Simulation summary

DFT (PBEsol) gives BaH6Pb (No. 166) (external pressure of 16 GPa) (remark: doubtful) a density of states within about 0.2 eV of the Fermi level of 0.010 states/eV per atom.